DFT results

Si₂CGe (P3m1), (0001) biaxial strain, ε = +1%
functional: LDA
density of states within about 0.4 eV of the Fermi level: 0.169 states/eV per atom

InSe, 2D sheet
functional: r²SCAN
calculated smallest direct gap: 1.916 eV

TiAl3O6 (R3)
functional: rev-vdW-DF2
net magnetic moment: 0.10 μB/atom

Ga₂NP (P3m1), (0001) in-plane biaxial strain of -4.5%, no out-of-plane cell relaxation
functional: GGA-PBE
mean distance to the nearest neighbour: 2.040 Å
shortest distance from Ga to its first shell of neighbours: 1.949 Å
longest distance from Ga to its first shell of neighbours: 2.333 Å